First-principles data

Ga3AlP2As2(010) surface (space group Cm), 5.9 Å film by DFT (PBE) → ionisation energy 5.32 eV
cinnabar (HgS) (space group P3221), Sb substituting for S, 1 in 12 by hybrid DFT (HSE06) → calculated energy gap between occupied and unoccupied states 0.854 eV, total spin magnetic moment of the cell 1 Bohr magnetons, largest local magnetic moment (spin contribution) 0.324 Bohr magnetons
hexagonal divanadium nitride, neutral N vacancy (Vac_N) (site 1 of 2), 27-atom cell, N-rich by DFT (PBEsol) (remark: doubtful) → E_form 4.09 eV
akimotoite (magnesium metasilicate) by r2SCAN+rVV10 (remark: doubtful: it includes the strain energy of another functional's geometry) → formation energy per atom -3.06 eV/atom [measured: formation enthalpy = -1486.6 kJ/mol (ilmenite, 298 K)]
NbSiC2 (space group P63mc), neutral C on the Si site (C_Si), 32-atom cell by DFT (r2SCAN) → density of states N(E) averaged over approximately E_F ± 0.4 eV 0.362 states/eV per atom
Ga3Al2PAs4 (space group R3m) by DFT (PBEsol) → G_VRH 43.13 GPa, modulus of elasticity (Hill average) 108.2 GPa, elastic stiffness coefficient c11 139.2 GPa, elastic stiffness coefficient c12 45.10 GPa
VW2Ge2Si4(010) surface (space group Fmmm), 4.0 Å film by DFT (PBE) → density of states N(E) averaged over approximately E_F ± 0.2 eV 1.177 states/eV per atom
PbCdTe2(100) surface (space group Pmn21), 6.8 Å film by PET-OMAD-S (machine-learned potential) → E_surf 0.42 J/m^2
Zn2PBr (space group P3m1), 2D form, 2 layers by hybrid DFT (HSE06) → calculated band gap E_g 0.90 eV
Ga2AlP3 (space group P3m1), (11-20) surface, 9.7 Å film by DFT (PBE) → mean nearest-neighbour (NN) spacing 2.360 Å, slab thickness between the outermost nuclei 8.192 Å, smallest interatomic separation 2.335 Å
ScGaAs2 (space group P3m1) by DFT (r2SCAN) → cell volume per atom 25.7 Å3/atom
tetragonal hafnium oxide by revPBE → highest zone-center phonon frequency of the computed cell 690.3 cm^-1